Calculations on an antipolar o-Hf0.5Zr0.5O2 (011) film (Pbca, freestanding, 12 cation layers thick) (Miller indices referred to a 10.0 × 5.2 × 5.1 Å cell, alternating Hf and Zr planes, clean surface) with r²SCAN+rVV10 (remark: not checked against measurements) yield an average Bader charge per cation in cation layer 7 from the higher-E_vac surface of 2.67 e, an average Bader charge per cation in cation layer 8 from the higher-E_vac surface of 2.67 e, an average Bader charge per cation in cation layer 9 from the higher-E_vac surface of 2.67 e, an average Bader charge per cation in cation layer 10 from the higher-E_vac surface of 2.67 e, an average Bader charge per cation in cation layer 11 from the higher-E_vac surface of 2.65 e and an average Bader charge per cation in cation layer 12 from the higher-E_vac surface of 2.57 e.